First-principles data

compound  space group  case  theory  result
GeO8Si3  Immm, No. 71  -4.5% strain along [010], no Poisson relaxation  rigid-ion Morse (force field)  energy relative to the unstrained cell 29.26 meV/atom; uniaxial stress, positive in tension -26.00 GPa
rutile SnO2  P42/mnm  +2% biaxial strain in the (001) plane  PBEsol  energy relative to the unstrained cell 8.175 meV/atom; mean in-plane stress, positive in tension 5.464 GPa